First-principles data

N(O) in silver permanganate (AgMnO4) (space group P21/c, no. 14) (4e (0.42, 0.62, 0.84), μ_i from equilibrium with the host's decomposition phases) was studied in r2SCAN with HSE06 band edges (remark: further charges may be stable), where its formation energy ΔE_f with the Fermi level at the center of the bandgap equals 4.38 eV. Within r2SCAN with HSE06 band edges, Te(S) in Ag2Al2TeS3 (space group C2, no. 5) (Wyckoff 4c, x = 0.25, y = 0.29, z = 0.7, in the chemical potential limit that most favors the defect) is found to have a formation energy ΔE_f with the Fermi level at the center of the bandgap of 0.14 eV. C(Sb) in calcium gallium antimonide Ca5Ga2Sb6 (space group Pbam, no. 55) (4g position, fractional coordinates 0.16, 0.82, 0, growth environment where the defect forms most readily) was studied in r2SCAN+rVV10 with HSE06 band edges, where its formation energy ΔE_f with the Fermi level at the center of the bandgap equals 3.23 eV. B(Si) in orthorhombic iron disilicide (16g position, fractional coordinates 0.13, 0.04, 0.73, growth environment where the defect forms most readily) was studied in r2SCAN with HSE06 band edges, where its formation energy ΔE_f with the Fermi level at the center of the bandgap equals 1.02 eV. Within r2SCAN+rVV10 with HSE06 band edges, Br(Te) in InGeTe3 (space group R-3, no. 148) (in the growth limit that most favours this defect) is found to have a formation energy ΔE_f with the Fermi level at the center of the bandgap of 0.36 eV. Sn on In's site in InGa2N3 (space group Cmc21) (in equilibrium with the phases into which the crystal would decompose) was studied in r2SCAN with HSE06 band edges, where its formation energy ΔE_f with the Fermi level at the center of the bandgap equals -0.27 eV. Fe(i) in zinc telluride (ZnTe) (space group F-43m, no. 216) (in the growth limit that most favours this defect) was studied in r2SCAN+rVV10 with HSE06 band edges, where its formation energy ΔE_f with the Fermi level at the center of the bandgap equals 2.48 eV. Ba(K) in potassium copper niobium selenide KCu2NbSe4 (space group Ama2, no. 40) (in the growth limit that most favours this defect) was studied in r2SCAN+rVV10 with HSE06 band edges (remark: further charges may be stable), where its formation energy ΔE_f with the Fermi level at the center of the bandgap equals 0.51 eV. V(Sb) in LaSb3Te6 (space group P21/m, no. 11) (Wyckoff site 2e at 0.61, 0.25, 0.14, growth conditions giving the lowest defect formation energy) was studied in r2SCAN+rVV10 with HSE06 band edges (remark: further charges may be stable), where its formation energy ΔE_f with the Fermi level at the center of the bandgap equals 0.58 eV. Within r2SCAN+rVV10 with HSE06 band edges, interstitial O in VO(PO4) (space group P4/n) (in the growth that favours it most) (remark: further charges may be stable) is found to have a formation energy ΔE_f with the Fermi level at the center of the bandgap of 2.78 eV. Ge(P) in sodium monophosphide (NaP) (space group P212121, no. 19) (4a (0.15, 0.18, 0.12), allowed μ_i giving the lowest defect ΔH_f) was studied in r2SCAN with HSE06 band edges, where its formation energy ΔE_f with the Fermi level at the center of the bandgap equals 0.70 eV. Substitutional neodymium on the copper site in SnMgCu₂Te₄ (space group No. 82) (2c position, (x, y, z) = (0, 0.5, 0.25), growth chemical potentials minimizing the defect's E_form) was studied in r2SCAN+rVV10 with HSE06 band edges (remark: further charges may be stable), where its formation energy ΔE_f with the Fermi level at the center of the bandgap equals 2.36 eV. Within r2SCAN+rVV10 with HSE06 band edges, N(Te) in CdZn4Te4Se (space group Imm2, no. 44) (4d position, fractional coordinates 0, 0.3, 0.28, optimal growth conditions for forming this defect) is found to have a formation energy ΔE_f with the Fermi level at the center of the bandgap of 1.82 eV. V(O) in Zr3SiO8 (space group I-42m, no. 121) (8i site, fractional coordinates 0.2, 0.2, 0.42, growth regime where this defect forms most readily) was studied in r2SCAN with HSE06 band edges, where its formation energy ΔE_f with the Fermi level at the center of the bandgap equals -0.71 eV. Cr on Cu's site in Cu2CdSiSeS3 (space group Cm) (in the growth that favours it most) was studied in r2SCAN with HSE06 band edges (remark: further charges may be stable), where its formation energy ΔE_f with the Fermi level at the center of the bandgap equals 1.44 eV. Interstitial O in Au3ScO6 (space group P-1) (in equilibrium with the phases into which the crystal would decompose) was studied in r2SCAN with HSE06 band edges (remark: further charges may be stable), where its formation energy ΔE_f with the Fermi level at the center of the bandgap equals 2.01 eV.